Computed values

Task: estimate the r2SCAN+rVV10 result for the (100) surface of Ga6SbIO14F2 (Imm2).
Answer: semilocal electron affinity 7.15 eV and semilocal ionisation energy 8.14 eV

Task: estimate the r2SCAN+rVV10 result for the Bi2Cr5O18 (10-2) surface (P1, triclinic) (remark: from the mean of two faces 0.3 eV apart).
Answer: semilocal electron affinity 5.68 eV and semilocal ionisation energy 7.84 eV

Q: What does r2SCAN+rVV10 give for the CrV5F24 (01-2) surface (P-1, triclinic)?
A: The semilocal electron affinity is 8.03 eV and the semilocal ionisation energy is 8.51 eV.

Q: What does r2SCAN+rVV10 give for the Li4Ho3ScTe8 (0001) surface (P-3m1, trigonal) (remark: 4f levels left out)?
A: The semilocal electron affinity is 2.61 eV and the semilocal ionisation energy is 3.64 eV.

Task: estimate the r2SCAN+rVV10 result for the Ni2V4MoO15 (001) surface (P-1, triclinic).
Answer: semilocal electron affinity 6.13 eV and semilocal ionisation energy 7.80 eV

Task: estimate the r2SCAN+rVV10 result for the (100) surface of W3O8(SO4) (P21, monoclinic).
Answer: semilocal electron affinity 7.41 eV and semilocal ionisation energy 9.31 eV

Q: What does r2SCAN+rVV10 give for the (010) surface of Rb2LiAlAs2 (Cmce)?
A: The semilocal electron affinity is -0.36 eV and the semilocal ionisation energy is 1.61 eV.

Q: What does r2SCAN+rVV10 give for the Nd2(C2H10N2)(SO4)4 (01-1) surface (P-1, triclinic) (remark: 4f levels left out)?
A: The semilocal electron affinity is 1.65 eV and the semilocal ionisation energy is 8.04 eV.

Q: What does r2SCAN meta-GGA give for the wolframite-type ScNbO4 (010) surface?
A: The semilocal electron affinity is 3.22 eV and the semilocal ionisation energy is 7.28 eV.

Task: estimate the r2SCAN+rVV10 result for the Mg4CdTe5 (10-110) surface (P63/mmc, hexagonal) (remark: about 0.3 eV more on a face of like energy).
Answer: semilocal electron affinity 4.19 eV and semilocal ionisation energy 5.05 eV

Task: estimate the r2SCAN+rVV10 result for the CdZnSe2 (100) surface (P-4m2, tetragonal).
Answer: semilocal electron affinity 4.51 eV and semilocal ionisation energy 5.87 eV

Q: What does r2SCAN+rVV10 give for the (01-18) surface of NaHoGe2Te4 (R-3m) (remark: about 0.4 eV less on a face of like energy; 4f levels left out)?
A: The semilocal electron affinity is 3.51 eV and the semilocal ionisation energy is 4.54 eV.

Task: estimate the r2SCAN+rVV10 result for the Sm3AlO6 (10-11) surface (R-3, rhombohedral) (remark: 4f levels left out).
Answer: semilocal electron affinity 0.33 eV and semilocal ionisation energy 5.00 eV

Task: estimate the r2SCAN+rVV10 result for the SiC (11-20) surface (R3m, rhombohedral).
Answer: semilocal electron affinity 3.65 eV and semilocal ionisation energy 5.97 eV
Experimentally, SiC (6H, P63mc) has an electron affinity of 3.3 eV. Experimentally, SiC (phase not stated) has an ionisation energy of 6.46 eV (p-type; sum of electron affinity and band gap).

Q: What does r2SCAN+rVV10 give for the Sr2Ta2O7 (010) surface (Cmcm, orthorhombic)?
A: The semilocal electron affinity is 3.39 eV and the semilocal ionisation energy is 6.86 eV.

Q: What does r2SCAN+rVV10 give for the (11-24) surface of Rb4Y2CdHfO8 (P312) (remark: about 0.5 eV less on a face of like energy; a learned potential puts a cut that couldn't be used 0.16 J/m² lower)?
A: The semilocal electron affinity is 0.98 eV and the semilocal ionisation energy is 4.73 eV.